Calculated properties

| crystal | theory | remark | result |
|---|---|---|---|
| conversion of adsorbed CHCHCHCCCHO and adsorbed oxygen into adsorbed CHCHCHCCCO and adsorbed OH on Ru(10-11) | harmonic transition-state theory on rev-vdW-DF2 | this method missed its lab check on barriers | log10 k_fwd (s⁻¹ per site, unit coverages) at 200 °C -5.8; log10 k_fwd (s⁻¹ per site, unit coverages) at 300 °C -2.5; log10 k_fwd (s⁻¹ per site, unit coverages) at 400 °C -0.2; log10 of the site-normalized backward rate constant in s⁻¹ at unit coverages, 300 °C 2.5 |
| *Al(CH3)F2 → *Al(CH3)F + *F over Rh(211) | harmonic transition-state theory on rev-vdW-DF2 | this method missed its lab check on barriers | log10 of the forward rate coefficient in s⁻¹ at 200 °C 2.7; log10 of the forward rate coefficient in s⁻¹ at 300 °C 4.5; log10 of the forward rate coefficient in s⁻¹ at 400 °C 5.8; log10 of the site-normalized backward rate constant in s⁻¹ at unit coverages, 300 °C 10.5; log10 of the reaction probability per gas-surface collision at 300 °C 0.0 |
| conversion of surface-bound cyclo[C(CCH)CHCHCHCHCH] to cyclo[C(CCH)CCHCHCHCH] by O adatoms, with OH* as co-product, on Mo(110) | harmonic transition-state theory on RPBE//rev-vdW-DF2 | - | log10 k_fwd (s⁻¹ per site, unit coverages) at 200 °C -5.4; log10 k_fwd (s⁻¹ per site, unit coverages) at 300 °C -2.2; log10 k_fwd (s⁻¹ per site, unit coverages) at 400 °C 0.1; log10 of the site-normalized backward rate constant in s⁻¹ at unit coverages, 300 °C 9.0 |
| dissociation of adsorbed Co(PF2) into adsorbed Co and adsorbed PF2 on the mixed Al/Co-terminated CoAl(110) surface | harmonic transition-state theory on r2SCAN+rVV10//rev-vdW-DF2 | the same calculation in rev-vdW-DF2 missed its lab check on barriers; the energy of spin polarization is rev-vdW-DF2's; may be too high, as its change with spin is borrowed; the slab's lower magnetic state isn't used | log10 of the forward rate coefficient in s⁻¹ at 200 °C 10.0; log10 of the forward rate coefficient in s⁻¹ at 300 °C 10.5; log10 of the forward rate coefficient in s⁻¹ at 400 °C 10.8 |